Simulation summary

[DFT-HSE06] NaLiCa2Cl6 in R3: calculated band gap = 7.16 eV
[DFT-r2SCAN] Ba5Gd8Zn4O21 in I4/m, No. 87: average Bader volume per Ba atom = 23.5 Å³, average Bader volume per Gd atom = 14.1 Å³, average Bader volume per Zn atom = 9.6 Å³, average Bader volume per O atom = 13.7 Å³
[DFT-r2SCAN] CsK2F3 in P-3m1: formation energy from the elements = -2.88 eV atom⁻¹
[r2SCAN+rVV10] BaGdAuSe2S in Cmcm, 155Gd Mössbauer spectrum: Gd IS (vs. SmPd3 source) = 0.59 mm/s, eQV_zz(Gd) = 2.13 mm/s, principal component of the electric field gradient at the gadolinium site = 4.85 ×10²¹ V/m², gadolinium electric field gradient (EFG) asymmetry parameter = 0.73
[r2SCAN+rVV10 shifted to the HSE06 gap] C9H7ClN2S2 in P21, No. 4: zero-frequency electronic refractive index = 2.05, electronic contribution to the dielectric constant = 4.19, index of refraction n for 589 nm light = 2.38, optical birefringence (λ → ∞) = 0.560, Δn(589 nm) = 1.016, direct absorption edge (α = 1 μm⁻¹) = 2.49 eV
[r2SCAN + spin-orbit coupling] Cu2MnSnSe2S2 in C2: magnetic anisotropy constant K = 0.12 MJ/m³, anisotropy energy E_ani = 0.13 meV per magnetic atom
[DFT-r2SCAN] CoIrPd in Pmmn: DOS(EF) = 0.91 per eV per atom
[DFT-r2SCAN] TaNi2Al5 in I4/mmm, No. 139: formation energy from the elements = -0.50 eV atom⁻¹